Computed values

compound, space group, case, method, remark, result, measured
GaPt₂Hf₂Sb, I4̄2d, -, DFT-r2SCAN, -, m_h* (harmonic average over directions) 0.395 m₀, -
Al₃InN₂As₂, P3m1, +1% (112̄0) biaxial strain, DFT-PBEsol, doubtful, electron-phonon mass enhancement parameter λ 0.166; mean free path l_e of conduction electrons at room temperature 20.34 nm, -
HgCu₂Br₃I, P1, -, PET-OMAD-S (machine-learned potential), -, enthalpy of formation -0.42 eV atom⁻¹, -
TaB₃, C2/m, -, DFT-r2SCAN, -, "near-Fermi-level density of states (DOS, window half-width ≈ 0.2 eV) 0.155 states/eV per atom", -
RhKO₂, R3m, -, MACE-MPA-0 (machine-learned potential), -, incompressibility 99 GPa, -
MgPtIn, F-43m, -, PET-OMat-S (machine-learned potential), -, incompressibility 81 GPa, -
Sn₃RhIr₂Mn₃Ti₃, Imm2, -, DFT-PBEsol, -, Γ-point frequency of the computational cell's topmost phonon branch 273.5 cm⁻¹; enthalpy of mixing ΔH_mix from the F4̄3m end members TiMnRhSn and TiMnIrSn -0.753 meV atom⁻¹, -
MgSO₄, I4₁/amd, -, DFT-PBEsol, -, enthalpy of formation -2.01 eV atom⁻¹, MgSO4 (phase not stated): formation enthalpy -2.208 eV/atom (298 K)
CdSiN₂, I4̄2d, -, DFT-HSE06, -, average volume per atom 11.8 Å³ per atom, -
CdAsS₂Br, C2/m, -, DFT-HSE06, -, computed energy gap 1.75 eV, -
ZrLa₂MgO₆, C2/m, -, DFT-r2SCAN, without LO-TO splitting, top zone-centre optical mode 701 cm⁻¹, -
chalcopyrite CuBSe2, I-42d, +0.5% biaxial strain in the (001) plane, DFT-PBEsol, -, lowest ω_opt(Γ) (< 0 if imaginary) 73.98 cm⁻¹; mean high-frequency relative permittivity 9.935; mean long-wavelength refractive index 3.152, -
Al2In3P4Sb, R3m, -, DFT-PBEsol, -, lowest ω_opt(Γ) (< 0 if imaginary) 28.00 cm⁻¹, -
InNbSc, I4mm, -, PET-OMat-S (machine-learned potential), without LO-TO splitting, top zone-centre optical mode 240 cm⁻¹, -
Zr₂HfLu, Cmmm, -, PET-MAD-S 1.6 (machine-learned potential), -, average volume per atom 24.1 Å³ per atom, -
In₂ScYN₄, C2/m, "biaxially strained by +2.4% in the (001) plane, cell otherwise fixed", DFT-r2SCAN, without LO-TO splitting, top zone-centre optical mode 567 cm⁻¹, -
Ni₅SiAs, P4/mmm, lattice parameters set to Ni₅GaAs values, LAK, -, computed energy gap 0.00 eV, -
RhFe₂Ta, I4/mmm, -, vdW-DF-cx+SOC, -, magnetic moment per atom 1.04 Bohr magnetons per atom, -
AgGaTe2, I-42d, -, HSE06@PBE, -, computed energy gap 1.11 eV, "band gap 1.32 eV (chalcopyrite, 298 K, direct)"
PtPd5, P-6m2, on the lattice of PtAg5, HISS, -, computed energy gap 0.00 eV, -
In₆P₄AsSb, P3m1, -, DFT-PBEsol, -, shear modulus (VRH average) 27.65 GPa; Hill Young's modulus E_H 71.73 GPa; single-crystal elastic constant C11 98.65 GPa; single-crystal elastic constant C12 42.79 GPa; single-crystal elastic constant C13 32.86 GPa; single-crystal elastic constant C33 116.7 GPa, -
CaB₂SiO₆, R3̄, -, DFT-r2SCAN, -, enthalpy of formation -2.93 eV atom⁻¹, -
Be₄CdS₂Se₃, Imm2, -, HSE12s+SOC, -, computed lowest direct band-gap energy E_dir 3.083 eV, -
RhAcH₆, R3̄m, -1% (0001) biaxial strain, DFT-PBEsol, -, average volume per atom 9.5 Å³ per atom, -
Al₂Au₂Sr, I4/mmm, -, WC, -, enthalpy of formation -0.68 eV atom⁻¹, -
CsRb2Na3P2, R-3m, -, DFT-r2SCAN, -, m_e* 0.17 m₀, -
ZnCdGa4O8, C2/m, +2.4% shear strain between [001] and [010], DFT-PBEsol, doubtful, static ε_r 13.3, -
Sn₂AuNi₂, P3m1, pressurized to 12 GPa, DFT-r2SCAN, -, "near-Fermi-level density of states (DOS, window half-width ≈ 0.2 eV) 0.349 states/eV per atom", -
SbVO4, I41/amd, -, DFT (LDA), -, m_h* (harmonic average over directions) 0.483 m₀, -
AgCuZnSiTe4, I-4, -, rev-vdW-DF2, -, m_e* 0.06 m₀, -
AlFe₄VSi₂, R3̄m, -, vdW-DF3-opt2, -, average volume per atom 10.8 Å³ per atom, -
Zn₅Cd₂S₇, R3m, -, PET-MAD-S 1.6 (machine-learned potential), without LO-TO splitting, top zone-centre optical mode 354 cm⁻¹, -